Simulation summary

## chalcopyrite InLiSe$_2$
HSE06+D3 results
enthalpy of formation: -1.01 eV atom⁻¹

## Zn2Si2AsP3 [C2]
r2SCAN+rVV10 results
enthalpy of formation: -0.36 eV atom⁻¹

## La$_5$N$_4$H [#12]
r2SCAN+rVV10 results
enthalpy of formation: -1.42 eV atom⁻¹

## Ca4ZnSe5 [R3m]
HSEsol results
enthalpy of formation: -1.65 eV atom⁻¹

## Er4BSe3 [Cmmm]
r2SCAN results
enthalpy of formation: -1.70 eV atom⁻¹

## pyrochlore Sn$_2$Ho$_2$O$_7$
r2SCAN results
enthalpy of formation: -2.87 eV atom⁻¹

## NbSc$_2$N$_3$ [#164]
r2SCAN results
enthalpy of formation: -1.90 eV atom⁻¹

## MAX-phase Nb$_2$GeC
r2SCAN results
enthalpy of formation: -0.60 eV atom⁻¹

## LaIrIn2 [Pbcm]
r2SCAN results
enthalpy of formation: -0.70 eV atom⁻¹

## Rh$_2$TcTi$_3$ [#164]
r2SCAN results
enthalpy of formation: -0.80 eV atom⁻¹

## Nb$_2$LaLi$_2$O$_7$ [#139]
r2SCAN results
enthalpy of formation: -2.97 eV atom⁻¹

## kesterite-type ZnAg$_2$GeS$_4$
HSE06 results
enthalpy of formation: -0.50 eV atom⁻¹
measured: ZnAg2GeS4 (phase not stated): formation enthalpy = -448.9 kJ/mol (298.15 K, from equilibrium with GeS, Ge and ZnS, extrapolated from about 500 K, EMF of galvanic cells)

## Al₂TmGe₂ [P-3m1]
r2SCAN results
enthalpy of formation: -0.45 eV atom⁻¹

## Sc$_5$AsS$_4$ [#71]
r2SCAN results
enthalpy of formation: -2.01 eV atom⁻¹

## Ti2GeN [P63/mmc]
PBEsol results
enthalpy of formation: -1.35 eV atom⁻¹

## MgCa$_3$Si$_2$O$_8$ [#26]
r2SCAN+U results
enthalpy of formation: -3.30 eV atom⁻¹
measured: MgCa3Si2O8 (merwinite, P21/c): formation enthalpy = -4536.2 kJ/mol (298.15 K)

## Hf$_4$Ca$_3$SrO$_{12}$ [#6]
HSE06 results
enthalpy of formation: -3.46 eV atom⁻¹

## Li2MgHfS4 [I-4m2]
r2SCAN+rVV10 results
enthalpy of formation: -1.70 eV atom⁻¹

## ZnReHf$_2$ [#225]
r2SCAN results
enthalpy of formation: -0.34 eV atom⁻¹

## ThTe$_3$ [#11]
HSE06+D3 results
enthalpy of formation: -1.13 eV atom⁻¹

## Al$_2$Cu$_2$Te$_3$Se [#5]
r2SCAN+rVV10 results
enthalpy of formation: -0.47 eV atom⁻¹

## Sm$_2$C$_3$N$_6$ [#12]
optB86b-vdW results
enthalpy of formation: -0.86 eV atom⁻¹

## CoFe$_6$Ge [#166]
r2SCAN results
enthalpy of formation: -0.08 eV atom⁻¹

## Li1 N1 O3 [R3̄c]
rev-vdW-DF2 results
enthalpy of formation: -1.09 eV atom⁻¹
measured: formation enthalpy = -483.1 kJ/mol, or -1.001 eV/atom (298 K)

## GaSbS$_3$ [#36]
HSE06+D3 results
enthalpy of formation: -0.43 eV atom⁻¹

## Ag$_3$Rb$_3$As$_2$ [#166]
r2SCAN+rVV10 results
enthalpy of formation: -0.42 eV atom⁻¹

## Nb2PdSe6 [C2/m]
r2SCAN+rVV10 results
enthalpy of formation: -0.81 eV atom⁻¹

## BiTeO4 [Cc]
PBEsol results
enthalpy of formation: -1.20 eV atom⁻¹

## WTaSe$_4$ [#187]
optB86b-vdW results
enthalpy of formation: -0.67 eV atom⁻¹

## RuZr$_3$O [#62]
r2SCAN results
enthalpy of formation: -1.43 eV atom⁻¹

## Sn$_3$Cd$_6$Ba$_2$ [#189]
r2SCAN results
enthalpy of formation: -0.41 eV atom⁻¹

## RuSmC$_2$ [#63]
r2SCAN results
enthalpy of formation: -0.29 eV atom⁻¹